We ran r2SCAN meta-GGA on the N interstitial in monoclinic HfO2 (net charge +1 e) and found that its Q_Hf (Bader, single atom at r = 3.5 Å from the defect centre) is 2.65 e, its Q_O (Bader, single atom at r = 3.9 Å from the defect centre) is -1.35 e and its Q_O (Bader, single atom at r = 4.8 Å from the defect centre) is -1.34 e.